An O atom (neighbours Ga at 1.87 Å (which has 4 O), Zn at 1.89 Å (4 O), In at 2.12 Å (5 O)) in InGaZnO4 in a low-density amorphous state at 5.24 g/cm³ (no defects, quench #1, broadening = 1 eV, energy calibrated to expt. ZnO peak) was studied in r2SCAN with half a core hole (remark: not checked against measurements; a learned potential made the glass), where its peak cross-section of the O K-edge absorption (1st of 3 peaks) equals 0.83 Mb, its peak cross-section of the O K-edge absorption (2nd of 3 peaks) equals 1.00 Mb and its peak cross-section of the O K-edge absorption (3rd of 3 peaks) equals 0.45 Mb.